First-principles data

| crystal | space group | case | method | electronic density of states near the Fermi level (within about 0.4 eV) [states/eV per atom] |
|---|---|---|---|---|
| PdAu | No. 227 | (2+2) SL | HSE06 hybrid DFT | 0.337 |